- zinc-blende GaAs (F-43m), W on Ga's site, charge +1, 2 unpaired electrons, no free-carrier scattering, 1e20 defects/cm³: r2SCAN + T-matrix and Boltzmann transport (remark: this method missed its lab check on dopants that give free carriers; the defect's scattering is probably a little low; leaves out scattering by the defect's spin or reorientation) lattice thermal conductivity (T = 300 K, boundary mean free path Λb = 20 nm) 5.69 W/(m K), lattice thermal conductivity (T = 300 K, boundary mean free path Λb = 100 nm) 11.1 W/(m K), lattice thermal conductivity (T = 300 K, boundary mean free path Λb = 1000 nm) 18.6 W/(m K)